Calculated properties

At the DFT (r2SCAN) level, a neutral Ir antisite on the Au site (Ir<sub>Au</sub>) in ScIrAu<sub>2</sub> [No. 123] (32 atoms per supercell) shows a density of states within about 0.4 eV of the Fermi level of 0.272 states/eV per atom.

Experimentally, bulk Al2O3 (phase not stated) has a band gap of 8.85 eV (perpendicular orientation). According to HSE12s, the (010) surface of alumina [No. 14] (thickness t = 6.0 Å) has a calculated band gap of 5.85 eV.